{"formula": "a-InGaZnO (In:Ga:Zn = 10:1:1)", "case": "O atom (of a hydroxyl; neighbours Ga at 1.89 Å (which has 5 O), In at 2.18 Å (5 O); H at 0.976 Å; 0.98 Å from the defect) at interstitial H (charge -1; as a hydroxyl; nearest metals Zn at 2.3 Å, Ga at 2.4 Å, In at 2.6 Å, In at 2.6 Å and In at 2.9 Å)", "xc": "DFT (r2SCAN)", "remark": "such values missed their lab check; a learned potential made the glass; it may ionize in a larger cell; metals trap two of the electrons, and in HSE06 such forms are almost never as stable as charge +1; includes a lasting rearrangement of the glass; the sign means little, as η is near 1", "¹⁷O NMR quadrupolar coupling parameter C_Q [MHz]": 5.88, "quadrupolar asymmetry": 0.92}
{"formula": "amorphous In-Ga-Zn oxide (In:Ga:Zn = 3:1:1)", "case": "O atom (bonded to 3 In; 2.66 Å from the defect) at an O vacancy holding one H (charge -1; as H on metal; the missing O was bonded to 3 In; nearest metals In at 1.8 Å, In at 2.0 Å, In at 2.5 Å, Zn at 2.6 Å and In at 3.6 Å)", "xc": "HSE06 on r2SCAN geometries", "remark": "such values missed their lab check; a learned potential made the glass; metals trap two of the electrons, and in HSE06 such forms are almost never as stable as charge +1", "¹⁷O NMR quadrupolar coupling parameter C_Q [MHz]": 5.44}